Simulation summary

Calculations on an isolated system of one neutral cadmium atom and one neutral xenon atom (lowest electronic state found, relative to the separate atoms) with scalar-relativistic LDA (remark: not checked against measurements) yield a pair potential V(r) at r = 0.35 Å of 9428.9 eV, a pair potential V(r) at r = 0.4 Å of 6576.2 eV, a pair potential V(r) at r = 0.45 Å of 4767.1 eV, a pair potential V(r) at r = 0.5 Å of 3531.2 eV, a pair potential V(r) at r = 0.6 Å of 1994.8 eV and a pair potential V(r) at r = 0.7 Å of 1166.7 eV. With PBEsol ΔSCF on r²SCAN+rVV10 geometries, we obtain for an N atom (bonded to 3 C, and to W of the surface) of intact adsorbed NMe3 on pristine W(110) (coverage 0.88 per nm²) (remark: its lab check passed, but had no case like this) a binding energy of the N 1s photoemission line (zero at the Fermi level, calibrated using one measured line) of 400.44 eV. With DFT-r2SCAN, we obtain for Zr5CuBi3 [No. 193] (r2SCAN structure) a Sharvin conductance per unit area through the (0001) plane of 0.445 ×10¹⁵ S/m², a Sharvin conductance per unit area through the (10-10) plane of 0.205 ×10¹⁵ S/m², a Sharvin conductance per unit area through the (11-20) plane of 0.210 ×10¹⁵ S/m² and a Sharvin conductance per unit area through the (10-11) plane of 0.385 ×10¹⁵ S/m². With HSE06 on r²SCAN geometries, we obtain for an O atom (bonded to 3 In; 2.83 Å from the defect) at interstitial H (charge -1; as a hydroxyl; nearest metals In at 2.6 Å, In at 2.6 Å, In at 2.6 Å, In at 2.7 Å and In at 3.4 Å) in amorphous indium gallium zinc oxide with an atomic ratio of In:Ga:Zn = 10:1:1 (remark: such values missed their lab check; a learned potential made the glass; it may ionize in a larger cell; metals trap two of the electrons, and in HSE06 such forms are almost never as stable as charge +1) a ¹⁷O C_Q of 6.10 MHz. With harmonic transition-state theory on r²SCAN+rVV10//rev-vdW-DF2, we obtain for the elementary step CCHO* + * → HCO* + C* on Ru(0001) (remark: the same calculation in rev-vdW-DF2 missed its lab check on barriers) a decadic logarithm of the forward rate coefficient in s⁻¹ at 200 °C of 7.6, a decadic logarithm of the forward rate coefficient in s⁻¹ at 300 °C of 8.5, a decadic logarithm of the forward rate coefficient in s⁻¹ at 400 °C of 9.2 and a base-10 logarithm of the per-site reverse rate constant in s⁻¹ at 300 °C and unit coverages of 6.5. With DD-PBE0 on HSE06 geometries, we obtain for a nearest-neighbor V_{N}–B_{Si} pair in β-Si3N4 [No. 176] (charge +1, spin 1/2, on the N site with 3 Si at a mean 1.73 Å, about Cs symmetry, nucleus: N with 3 Si at 1.73 to 1.75 Å, 3.36 Å from the atom with the most spin, mean of 2 alike) (remark: this charge is never the stable one) an isotropic hyperfine parameter A_iso of ¹⁴N of 1.10 MHz, a ¹⁴N dipolar HFCC A_dip (A∥ = A_iso + 2A_dip) of 0.94 MHz, a ¹⁴N nuclear quadrupole coupling constant of -2.00 MHz and a Voronoi spin population of the atom of 0.023 electrons. Calculations on one F atom replacing one O atom in amorphous In-Ga oxide (In:Ga atomic ratio 2:1) (at an O site originally bonded to Ga at 1.83 Å, In at 2.03 Å, In at 2.11 Å, Fermi level at the conduction band minimum, against ½F2 and ½O2) with DFT-HSE06 (remark: a learned potential made the glass; not checked against measurements; one site in one model; the ion has left its site, so it's more like an interstitial near a neutral vacancy) yield an E_f (q = -1) of 0.99 eV. Calculations on the reaction MoOF4* + Si* → MoOF3* + SiF* on Mo(110) with harmonic transition-state theory on optB88-vdW//rev-vdW-DF2 (remark: the same calculation in rev-vdW-DF2 missed its lab check on barriers; the saddle is mainly another motion than the bond's breaking) yield a base-10 logarithm of the per-site forward rate constant in s⁻¹ at 200 °C and unit coverages of 8.0, a base-10 logarithm of the per-site forward rate constant in s⁻¹ at 300 °C and unit coverages of 8.9, a base-10 logarithm of the per-site forward rate constant in s⁻¹ at 400 °C and unit coverages of 9.5 and a base-10 logarithm of the per-site reverse rate constant in s⁻¹ at 300 °C and unit coverages of 1.3. Calculations on gaseous Ir(EtCp)(CO) with ωB97M-V//ωB97X-D3(BJ) yield a spin multiplicity of the ground state of 3. With harmonic transition-state theory on optB88-vdW//rev-vdW-DF2, we obtain for loss of one H atom from adsorbed CHNH to the surface, forming HCN* and H*, on Al-terminated CuAl2(001) (θ phase) (remark: the same calculation in rev-vdW-DF2 missed its lab check on barriers; the surface itself rearranges) a base-10 logarithm of the per-site reverse rate constant in s⁻¹ at 300 °C and unit coverages of 3.1. Calculations on a Mo_{i} center in zinc-blende BAs (with the pure elements as reservoirs) with DFT-HSE06 (remark: a lower state may be missing; a hybrid suits this metal reservoir poorly; not checked against measurements) yield a defect formation energy E^f for a mid-gap Fermi level of 5.17 eV, a thermodynamically stable charge state at EF = E_VBM + Eg/2 of 0.00 e, a formation energy in the +1 charge state with the Fermi level at the valence band maximum of 4.64 eV and a formation energy in the 0 charge state with the Fermi level at the valence band maximum of 5.17 eV. With DFT-r2SCAN, we obtain for an O vacancy near the interface of amorphous Al2O3 on amorphous InGa3Zn2O8 (6.3 Å into the amorphous InGa3Zn2O8 from interface 1, at a site bonded to 1 Ga + 2 In + 1 Zn) (remark: one site in one model; shallow levels aren't counted; a lower structure may be missing) a lowest-formation-energy charge state across the whole amorphous InGa3Zn2O8 band gap of 2 e. Calculations on an isolated system of one neutral helium atom and one neutral rubidium atom (lowest electronic state found, relative to the separate atoms) with scalar-relativistic ωB97M-V (remark: not checked against measurements) yield a pair potential V(r) at r = 2.2 Å of 0.459 eV, a pair potential V(r) at r = 2.4 Å of 0.265 eV, a pair potential V(r) at r = 2.6 Å of 0.171 eV, a pair potential V(r) at r = 2.8 Å of 0.121 eV, a pair potential V(r) at r = 3 Å of 0.092 eV and a pair potential V(r) at r = 3.25 Å of 0.068 eV. With transition-state theory on ωB97M-V//r²SCAN+rVV10, we obtain for the reaction pyrrole → NC4H4* + H* (by N-H scission, opening one of the surface's Si-O bonds) on methylated amorphous SiO2 (a model of SiOCH), with 2.8 Si-CH3 and 1.4 OH per nm² (1.45 nm² cell, gas at 10 Pa) (remark: r2SCAN+rVV10 missed its lab check on sticking probabilities; one patch of a glass that a learned potential made; the product can fall back, so it assumes a further step that takes 1 s; the slab may have a lower form; with estimated vibrations) a log10 of the site-normalised net rate (s⁻¹) at 150 °C, parallel reactions not considered of -25.7, a log10 of the site-normalised net rate (s⁻¹) at 250 °C, parallel reactions not considered of -23.4, a log10 of the site-normalised net rate (s⁻¹) at 350 °C, parallel reactions not considered of -21.8 and a log10 of the site-normalised net rate (s⁻¹) at 450 °C, parallel reactions not considered of -20.6. With DFT-r2SCAN, we obtain for Ca/Zr co-substituted GaN in the layered hexagonal phase, kept flat, with cation-site fractions of 4.17% and 4.17%, respectively (stress-free, one quasi-random Ga44Ca2Zr2N48 cell) (remark: not checked against measurements) an energy referenced to the wurtzite polymorph of 417.0 meV per formula unit. Calculations on the gas-phase dissociative ionization e⁻ + Sn(OAc)2 → Sn(OAc)⁺ + OAc + 2 e⁻ with r²SCAN-D4//ωB97X-D3(BJ) (remark: not checked against measurements) yield a reaction threshold energy from thermochemistry at 0 K of 10.57 eV.